Computed values

Task: estimate the r2SCAN+D3(BJ) result for BaSrSe2O6 (R-3).
Answer: ΔEf -2.00 eV/atom

Q: What does DFT (r2SCAN) give for Ca2Hf3O8 (C2/m) (+0.75% shear strain between [100] and [010])?
A: The frequency of the lowest Γ-point optical mode (negative values denote imaginary frequencies) is 88.39 cm^-1, the mean clamped-ion dielectric constant is 3.600 and the static refractive index n(0) averaged over directions is 1.897.

Q: What does optB86b-vdW give for Zn5InTe (P4/mmm)?
A: The computed E_gap is 0.00 eV.

Task: estimate the MACE-MPA-0 (machine-learned potential) result for La3NiAg2 (P4/mmm).
Answer: elastic stiffness c44 5.67 GPa, polycrystalline Poisson's ratio ν (Hill average) 0.403, speed of sound (longitudinal, polycrystalline) 2.926 km s⁻¹, transverse sound velocity vt of the polycrystalline aggregate 1.182 km s⁻¹ and Debye temperature from elastic constants 134.3 K